Crystal, Symmetry, System, Method, Remark, Result
tetragonal NaK2Br3, I4/mmm, -, DFT (LDA), without LO-TO splitting, highest zone-center phonon frequency 163 cm-1
Rb4SeTe, P4/mmm, -, DD-r2SCANH, -, calculated smallest direct gap 3.637 eV
TaWGeSi3, P4mm, -0.8% biaxial strain in the (100) plane, DFT-PBEsol, -, calculated band gap 0.0 eV
monoclinic TaW2S4, C2/m, -, DFT-HSE06, -, calculated band gap 0.0 eV
gamma-GaSe, R3m, +0.8% uniaxial strain along [11-20], HSE06+D3, -, lowest optical phonon at the zone centre (negative if imaginary) 58.39 cm⁻¹
tetragonal Li2TlAsO4, I-42m, -, DFT-PBEsol, -, hole mass (harmonic mean over directions) 1.166 m_e; shear modulus (Hill average) 16.54 GPa; Young's modulus (Hill average) 45.45 GPa; elastic constant C11 93.04 GPa; elastic constant C12 57.28 GPa
Ga4NP3, P3m1, -, MACE-MPA-0 (machine-learned potential), -, formation energy -0.3 eV/atom
ZrIr2Pd, P4/mmm, -, DFT (LDA), doubtful: it includes the strain energy of another functional's geometry, formation energy -0.7 eV/atom
rhombohedral IrGe, R-3m, -, DFT-r2SCAN, -, "density of states within about 0.2 eV of the Fermi level 0.451 states/eV per atom; mean Fermi velocity 6.865 10⁵ m/s; Drude plasma energy (mean over directions) 6.704 eV; Drude plasma energy (in the basal plane) 7.604 eV; Drude plasma energy (along c) 4.379 eV; resistivity times mean free path, ρλ (mean over directions) 9.242 10⁻¹⁶ Ω m²"
monoclinic KSbO2, C2/c, -, DFT-PBEsol, -, shear modulus (Hill average) 16.52 GPa; Young's modulus (Hill average) 41.78 GPa; Poisson's ratio (Hill average) 0.264; longitudinal speed of sound in a polycrystal 3.458 km/s; transverse speed of sound in a polycrystal 1.957 km/s
cubic ordered Zn0.25Cd0.75S, Pm-3m, -, DFT-HSE06, doubtful, calculated band gap 0.4 eV
triclinic CsTlCu2Br3Cl, P1, -2.4% biaxial strain parallel to (001), DFT-r2SCAN, doubtful: two programs disagree under PBEsol, shortest distance from Cl to its first shell of neighbours 2.125 Å; longest distance from Cl to its first shell of neighbours 2.125 Å